Computed values

crystal; space group; system; method; remark; result; lab value
monoclinic Ga₂Al₂GeO₈; C2/m, No. 12; uniaxial strain ∥ [001]: +1.2%; PBE; -; volume 11.0 Å^3/atom; -
orthorhombic ordered Sn₀.₅Ge₀.₅O₂; Pmn2₁, No. 31; -; rigid-ion Morse (force field); -; volume 10.6 Å^3/atom; -
cubic iron (Fe); Fm3̄m, No. 225; -; SevenNet-0 (machine-learned potential); -; "shear modulus (VRH average) 53.96 GPa; Hill-averaged Young's modulus 108.1 GPa; C11 48.51 GPa; C12 29.99 GPa; C44 138.6 GPa; polycrystalline Poisson's ratio ν (Hill average) 0.002"; Fe (Im-3m): shear modulus 81.6 GPa (293 K), Young's modulus 211 GPa (electrolytic iron), Poisson's ratio 0.293 (293 K, soft)
greenockite (cadmium sulfide); -; +1% isotropic strain within the (101̄0) plane; HSE06@PBE; -; calculated minimum vertical band gap 2.045 eV; unstrained CdS (P63mc): band gap 2.4 eV (bulk)
trigonal MgZn₂S₃; P3m1, No. 156; +3% (0001) biaxial strain, out-of-plane dimension fixed; LDA; without LO-TO splitting; maximum zone-center phonon frequency (no LO-TO splitting) 363 cm^-1; -
rhombohedral AuSbO₂; R3̄m, No. 166; -; PBE+U; -; "DOS within ~0.2 eV of E_F 0.573 states/eV per atom; average band velocity magnitude at E_F 3.511 10⁵ m/s"; -
TiTa2Al9; Fmmm; -; PBE; doubtful: it includes the strain energy of another functional's geometry; formation energy per atom -0.35 eV/atom; -
monoclinic LaLuTaNbO₈; P2, No. 3; -2% isotropic strain within the (010) plane; PBEsol; -; volume 12.4 Å^3/atom; -